Calculated properties

Formula, Symmetry, Case, Theory, Theoretical band gap after filling with lithium [eV]
MnF4, C2, element: Li, r²SCAN+U, 2.10